Calculated properties

crystal  symmetry  functional  remark  ΔH_mix relative to SrNbNO₂ (P4mm) and CaNbNO₂ (P4mm) [meV atom⁻¹]
Nb₂CaSrN₂O₄  I4mm  HSE06  doubtful: the cell and its end members may not have kept one structure  1.407